DFT (PBEsol) gives Ag2Ni5 (#139) a net moment of 0.38 μB/atom.
DFT (PBEsol) predicts that ordered PbSe0.8Te0.2 (#166) (-2% (0001) biaxial strain) has a lowest optical phonon at the zone centre (negative if imaginary) of 33.66 cm⁻¹.
vdW-DF2 gives Sc4Ga3N7 (#166) (at the lattice parameters of Sc4In3N7) a calculated smallest direct gap of 0.803 eV.
optPBE-vdW gives Cd2SnS2Se (#156) a bulk modulus of 61 GPa.
N12 predicts that GaGe2Bi (#122) has a volume of 27.6 Å³/atom.
PBEsol+SOC predicts that NbTi2 (#227) (at the lattice parameters of NbV2) has a density of states within about 0.2 eV of the Fermi level of 1.722 states/eV per atom.
SevenNet-0 (machine-learned potential) predicts that ZrNbW2C2 (#6) has a bulk modulus of 254 GPa.
PBEsol+SOC gives Fe2PbO4 (#227) (remark: not the ground state) a density of states within about 0.4 eV of the Fermi level of 0.778 states/eV per atom, a largest spin moment on one atom of 3.826 μB and a largest orbital moment on one atom, in size of 0.038 μB.
HSE06 hybrid DFT gives Pt3In2S2 (#166) (remark: doubtful: it includes the strain energy of another functional's geometry) an energy of formation of -0.54 eV/atom.
DFT-LDA predicts that TiRhAs (#189) (remark: doubtful: it includes the strain energy of another functional's geometry) has an energy of formation of -0.86 eV/atom.
vdW-DF-cx gives delafossite ScCuO2 (R-3m) (-3.6% uniaxial strain along [0001], other dimensions held) an energy relative to the unstrained cell of 20.84 meV/atom and a uniaxial stress, positive in tension of -15.10 GPa.
HSE06 hybrid DFT predicts that GaAl2BSb4 (#160) has a volume of 26.4 Å³/atom.
HSE06 hybrid DFT gives Cs2LiAgThO4 (#8) (at the lattice parameters of Rb2LiAgThO4) a calculated band gap of 3.94 eV.
r2SCAN meta-GGA gives CaAg3Ga2 (Cmmm) (-2% biaxial strain in the (001) plane) a lowest optical phonon at the zone centre (negative if imaginary) of 51.05 cm⁻¹.
r²SCAN+D3(BJ) predicts that Al4Ga2N3P3 (#8) has an energy of formation of -0.65 eV/atom.
r2SCAN meta-GGA predicts that ScTi5 (#189) has a lowest optical phonon at the zone centre (negative if imaginary) of 152.6 cm⁻¹.